Simulation summary

At the DFT (r2SCAN) level, the copper indium phosphide Cu₄InP₁₀ [R3m, no. 160] shows a formation energy of -0.16 eV/atom.
At the r2SCAN+rVV10 level, the sodium cadmium tin sulfide Na₂CdSnS₄ [I4̄, no. 82] shows a formation energy of -0.94 eV/atom.
At the DFT (r2SCAN) level, ZrSnTe4 [P2/m] shows a formation energy of -0.56 eV/atom.
At the DFT (r2SCAN) level, NiPdGa intermetallic [C2/m, no. 12] shows a formation energy of -0.41 eV/atom.
At the DFT (r2SCAN) level, Ta₂W₅ intermetallic [R3̄m, no. 166] shows a formation energy of -0.10 eV/atom.
According to hybrid DFT (HSE06), SrGa₂(SeO₃)₄ [P1̄, no. 2] (no spin) has a formation energy of -1.38 eV/atom.
According to DFT (r2SCAN), Dy₂Fe₁₂Al₅ intermetallic [R3m, no. 160] has a formation energy of -0.17 eV/atom.
At the r2SCANh level, perovskite barium zirconium sulfide shows a formation energy of -2.18 eV/atom.
At the DFT (r2SCAN) level, Zn₄Sn₃WP₁₆O₄₈ [P1, no. 1] shows a formation energy of -2.09 eV/atom.
At the DFT (r2SCAN) level, Ba24Nb15TeO64 [R3m] shows a formation energy of -3.09 eV/atom.
According to DFT (r2SCAN), pyrochlore Sm₂Hf₂O₇ has a formation energy of -3.85 eV/atom.
According to hybrid DFT (HSE06), barium calcium tungstate (Ba₂CaWO₆) [I4/m, no. 87] has a formation energy of -2.85 eV/atom.
At the hybrid DFT (HSE06) level, the cesium lanthanum molybdenum oxide CsLaMo₂O₈ [C2/c, no. 15] shows a formation energy of -2.42 eV/atom.
At the DFT (r2SCAN) level, La8Ir24Al15Sn [Cmm2] shows a formation energy of -0.90 eV/atom.
At the r2SCAN+rVV10 level, Bi₂Si₃O₉ [P6₃/m, no. 176] shows a formation energy of -2.49 eV/atom.
At the r2SCAN+rVV10 level, the magnesium cadmium zinc telluride MgCdZn₂Te₄ [I4̄2m, no. 121] shows a formation energy of -0.64 eV/atom.
At the DFT (r2SCAN) level, Ca₂(Se₂O₅)(SeO₃) [P1̄, no. 2] shows a formation energy of -1.76 eV/atom.
According to r2SCAN+rVV10, MgCd8Zn23Te32 [P-42m] has a formation energy of -0.53 eV/atom.
At the r2SCAN+U level, 6H-perovskite Ba₃CoSb₂O₉ shows a formation energy of -2.36 eV/atom.
According to DFT (r2SCAN), Ta₄NiGa intermetallic [I422, no. 97] has a formation energy of -0.25 eV/atom.
According to r2SCAN+rVV10, the mercury cadmium sulfide HgCdS₂ [P4̄m2, no. 115] has a formation energy of -0.49 eV/atom.
According to DFT (r2SCAN), NbW4 [C2/m] has a formation energy of -0.05 eV/atom.
At the DFT (r2SCAN) level, CuPt-ordered Ga2AsP [R3m] shows a formation energy of -0.48 eV/atom.
According to r2SCAN+rVV10, chalcopyrite copper indium diselenide (no spin) has a formation energy of -0.54 eV/atom. Experimentally, CuInSe2 (I-42d) has a formation enthalpy of -200 kJ/mol.